Calculated properties

OsFeNi6 (C2/m), neutral missing Ni atom (VNi) (next to 2 Fe, 8 Ni and 2 Os), 32 atoms/cell; PBE; density of states within about 0.4 eV of the Fermi energy 1.243 states/eV per atom; spin polarization around the Fermi energy -14.50 %; total magnetic moment per cell 19.21 Bohr magnetons; maximum spin magnetic moment on a single atom 2.973 Bohr magnetons